rock-salt zirconium nitride / G₀W₀@r2SCAN / Fermi-level band narrowing in r2SCAN-based single-shot GW: -1 % / occupied bandwidth from G₀W₀ on top of r²SCAN: 8.00 eV / quasiparticle residue Z_F at the Fermi surface in G₀W₀ starting from r2SCAN: 0.745
K₂CuNbS₄ (Fddd, #70) / an optimally tuned hybrid (PBE-based) / tuned short-range exact-exchange admixture: 27.0 % / Wannier function spread (tuning orbital): 2.21 Å²
Y2W2C3 (C2/m), (001) surface / r2SCAN meta-GGA / work function: 4.48 eV
strontium orthoborate (R-3c, #167) / r2SCAN meta-GGA / crystallographic density D_x: 4.26 g/cm^3 / E_hull (compound itself excluded from the hull): -80 meV atom⁻¹ / cohesive energy E_c: 6.26 eV/atom
Hf₆PtC₄ (Cmcm, #63) / r2SCAN+rVV10 / magnetic moment: 0.00 μB/atom
Ca₂AuN(010) surface (Cmcm, #63) / r2SCAN meta-GGA / γ_surf: 0.64 J m-2
Si₂Te (P2/c, #13) / optB86b-vdW / volume: 25.3 Å³/atom
CoAs₂O₆ (P-31m, #162) / Boltzmann equation in the hybrid HSE06 / fractional contribution of the wave-like channel to κ_ph at T = 300 K (BTE, HSE06 force constants): 1.30 % / average fractional linewidth Γ/ω at T = 300 K from the HSE06 phonon BTE: 0.93 %
Ni₄FeS₄ (P4mm, #99) / r2SCAN meta-GGA / volume: 15.3 Å³/atom
SrZnOSe (P63mc), (10-10) surface / r2SCAN+rVV10 / ionization potential: 5.12 eV
Cd2SeS (I-42d), temperature: 300 / r2SCAN meta-GGA / r2SCAN BTE lattice thermal conductivity along c at 300 K: 7.75 W/m-K
barium iodate (C2/c, #15) / r2SCANh / static dielectric constant κ: 9.4
D03 FeCo₃ / r2SCAN meta-GGA / imaginary part of the interband dielectric function averaged over 800–2500 nm: 9.2 / average 700–1350 nm optical absorption per particle volume for a small spherical nanoparticle in water: 5.7 μm² per μm³ / average 400–700 nm optical absorption per particle volume for a small spherical nanoparticle in water: 15.7 μm² per μm³
Tl2Mn3F8 (C2/m) / r2SCAN+U / modulus of elasticity in shear: 10 GPa / Young's modulus E: 27 GPa
TaCo2B2 (I4/mmm), (114) surface, no spin / r2SCAN meta-GGA / γ_surf: 3.29 J m-2
PtIn6Ge2O9 (Fm-3m) / DD-r2SCANH with spin-orbit coupling / theoretical energy gap: 2.97 eV
GaGeO3 (P-31m) / r2SCAN meta-GGA / r2SCAN electronic dielectric constant: 3.71
Ag3VO4 (C2/c), (11-1) surface / r2SCAN meta-GGA (remark: may be polar) / γ_surf: 0.50 J m-2
TiMnFe₄ (F-43m, #216) / r2SCAN meta-GGA / heat of formation: -0.12 eV/atom
WTe₃O₁₂ (P-1, #2) / r2SCAN meta-GGA / crystallographic density D_x: 6.68 g/cm^3 / E_hull (compound itself excluded from the hull): 12 meV atom⁻¹ / cohesive energy E_c: 4.32 eV/atom
Zn₃Al₂Te₆ (C2, #5) / HSE06 hybrid DFT / theoretical E_g^dir: 2.47 eV
Cu2CdSiS4 (I-42m) / r2SCANh (remark: without LO-TO splitting) / ω_max(Γ): 517 cm^-1
Ba₈Y₄CuW₃O₂₄ (I4/mmm, #139) / r2SCAN+U / theoretical Kane parameter E_p for the transition across the lowest direct bandgap: 0.00 eV / theoretical blueshift of the optical absorption onset from the electronic band gap: 1.09 eV / birefringence Δn at 589 nm: 0.066 / 589 nm refractive index: 2.29
Pt₃GaB (R32, #155) / phonons alone in r2SCAN, at 300 K / mean free path of conduction electrons at 300 K with the r2SCAN meta-GGA: 5.3 nm
Nb₂S (P4/nmm, #129) / phonons alone in r2SCAN, at 300 K / mean free path of conduction electrons at 300 K with the r2SCAN meta-GGA: 4.0 nm
LuPtSi(101) surface (Pnma, #62) / r2SCAN meta-GGA / work function: 3.30 eV
zinc-blende germanium carbide / r2SCAN, at 300 K with vibrations / V(300 K) from r2SCAN with phonon contributions: 12.01 Å³/atom
NaLaW2O8 (I-4) / HSE06 hybrid DFT / κ_ph at 300 K along the most thermally conductive direction, from the BTE at the HSE06 level: 1.69 W/m-K
Er3Co2Ge4 (C2/m) / r2SCAN meta-GGA (remark: 4f moments left out) / maximum local moment m_max: 1.13 Bohr magnetons / magnetic polarization J: 0.00 T / unsigned degree of spin polarisation at E_F: 0.00 % / energy change from FM to the most stable non-FM ordering: -15 meV per magnetic atom
Sc3Sb2Se (P-3m1), spin-orbit: if heavy / Eliashberg theory (on r2SCAN's linear response, with PBEsol's spin-orbit correction) / isotropic Migdal–Eliashberg critical temperature: 0.0 K / anisotropic Eliashberg T_c (r2SCAN, with any spin-orbit correction): 0.0 K / λ: 0.26 / logarithmic average phonon frequency ω_log in r2SCAN, including any spin-orbit correction: 18.0 meV / Sommerfeld constant from r2SCAN with any spin-orbit coupling correction included: 5.93 mJ/(mol K²) / r2SCAN λ⟨ω²⟩ with spin-orbit correction where applied: 104 meV²
Zr₄Al₂S (C2/m, #12) / r2SCAN+rVV10 / heat of formation: -0.84 eV/atom
A15 Nb₃Si / isotropic Eliashberg theory in r2SCAN / isotropic Migdal–Eliashberg critical temperature: 25.1 K; vs experimental value: superconducting temperature = 19 K (A15, made by megabar implosion, very little A15 phase present)